| Compound | Space group | Case | Method | Result | observed |
|---|---|---|---|---|---|
| SnGe3Br8 | P-6m2 | - | DFT-PBE | calculated lowest direct band-gap energy E$_{dir}$ 2.227 eV | - |
| zinc silicon nitride | P$\bar{6}$m2, #187 | - | LAK | DOS near E$_{F}$ (about ±0.2 eV) 0.266 states/eV per atom; Fermi-surface average of v$_{F}$ 5.052 10⁵ m/s | - |
| ordered In$_{0.5}$Ga$_{0.5}$S$_{0.5}$Se$_{0.5}$ | R3m, #160 | under biaxial strain of -1.6% in the (0001) plane | MACE-MPA-0+D3(BJ) (machine-learned potential) | strain energy 4.637 meV/atom; average in-plane stress (σ$_{xx}$ + σ$_{yy}$)/2 (tensile > 0) -1.826 GPa | - |
| ordered Sn$_{0.2}$Si$_{0.8}$C | P3m1, #156 | - | GFN1-xTB (tight binding) | wavenumber of the lowest-lying optical phonon at the Brillouin zone centre (negative if imaginary) 87.96 cm⁻¹ | - |
| Al1 B3 P4 | P$\bar{6}$m2, #187 | - | PBE+D3(BJ) | volumetric mass density 2.167 g/cm³; average nearest-neighbor distance 1.980 angstrom; unit-cell parameter a 3.430 angstrom; average P-site bond length (3 nearest neighbors) 1.980 angstrom | - |
| Cu6 S3 Se1 Te2 | P3m1, #156 | - | DFT-PBE | formation energy from the elements -0.10 eV/atom | - |
| L10 NiFe | P4/mmm | +1.5% uniaxial strain along [100], other dimensions held | DFT-PBEsol | DOS near E$_{F}$ (about ±0.2 eV) 0.650 states/eV per atom; Fermi-surface average of v$_{F}$ 4.547 10⁵ m/s; degree of spin polarisation around E$_{F}$ -36.38 %; largest local spin magnetic moment μ$_{spin}$ 2.565 μB | unstrained Fe0.5Ni0.5 (alloy, Fm-3m): ordered moment = 2.6 μB (for Fe, neutron diffraction and magnetometry) |
| KFe2As2 | I4/mmm | -0.5% uniaxial strain along [100] | SevenNet-0 (machine-learned potential) | cell volume per atom 19.9 Å³ per atom | - |